Simulation summary

crystal & symmetry & system & method & remark & calculated band gap E$_g$ [eV] \\
\hline
SnZnRh & F$\bar{4}$3m, No. 216 & - & PBEsol+DMFT & - & 0.0 \\
CuSiSO$_2$ & Pmc2$_1$, No. 26 & under an applied pressure of 4 GPa & HSE06+D3(BJ) & doubtful: it relaxed to a cell whose proportions differ from the given one's by over 8% & 0.7 \\